Calculated properties

Compound & Theory & Remark & Neutral-state formation energy with body-centred cubic vanadium as the reference phase [eV] \\
\hline
adatom of vanadium on free-standing monolayer 2H-WS2 & rev-vdW-DF2 & not checked against measurements & 3.34 \\